First-principles data

## clean Mo(110) surface, surface Mo atom (bonded to H and 10 Mo, and to B of the adsorbate; 0.1 Å above the adsorbate-free surface's top heavy atom; one of 3 alike) beside the adsorbed product of the step BH3 → BH2* + H*, adsorbed at a surface density of 0.89 × 10¹⁴ per cm²
PBEsol ΔSCF on r²SCAN+rVV10 geometries results
remark: its lab check passed, but had no case like this; the product may have lower forms
Mo 3d5/2 BE (vs. E_F, one-point calibration to experiment): 227.82 eV
Mo 3d5/2 core-level shift with respect to the substrate line: -0.08 eV